Simulation summary

Calculations on Ti3Fe2Ga (space group No. 123) with DFT-r2SCAN yield a mean interband ε2 from 800 to 2500 nm of 35.

With r2SCAN+rVV10, we obtain for Ba3Pd4Sb4 (space group No. 47) a shear modulus of 28.6 GPa, a Young's modulus of 75.0 GPa, a Poisson ratio of 0.31, a density of 7.40 g/cm³, a hydrostatic bulk modulus of 64.8 GPa and a universal anisotropy index of 0.27.

Calculations on KTlCo2Cl6 (space group No. 15) with r2SCAN+U+rVV10 yield a calculated band gap of 3.27 eV.

Calculations on ScHfCuGa (space group F-43m) with DFT-r2SCAN yield a mean Bader basin volume (Sc) of 11.3 Å³, a mean Bader basin volume (Hf) of 17.0 Å³, a mean Bader basin volume (Cu) of 19.2 Å³ and a mean Bader basin volume (Ga) of 22.8 Å³.

With DFT-r2SCAN, we obtain for GaRh2Se4 (space group No. 227) a band centre from the Fermi level (filled shells, Se 4p) of -4.18 eV.

Calculations on C7H5Br2NO (space group No. 19) with r2SCAN+rVV10 yield a mean Bader basin volume (C) of 10.2 Å³, a mean Bader basin volume (H) of 5.7 Å³, a mean Bader basin volume (O) of 16.8 Å³, a mean Bader basin volume (N) of 13.1 Å³ and a mean Bader basin volume (Br) of 35.5 Å³.

With r2SCAN+rVV10 shifted to the HSE06 gap, we obtain for Ag2Sn3Se4 (space group No. 12) a refractive index at 589 nm (along b) of 4.67, a refractive index at 589 nm (at 22° from a) of 4.34 and a refractive index at 589 nm (at 59° from c) of 4.75.

Calculations on Rh4SnAs3 (space group No. 44) with DFT-r2SCAN yield a colour CIELAB (L*) of 76, a colour CIELAB (a*) of 0.00, a colour CIELAB (b*) of 5 and a colour CIELAB (C*) of 5.